Simulation summary

At the DFT (r2SCAN) level, SnGe2Si7C2 (Cm) (remark: doubtful: the cell and its end members may not have kept one structure) shows a Ge<sub>3</sub>Si<sub>7</sub>C<sub>2</sub>–Sn<sub>3</sub>Si<sub>7</sub>C<sub>2</sub> mixing energy (Cm endmembers as reference) of 10.45 meV/atom.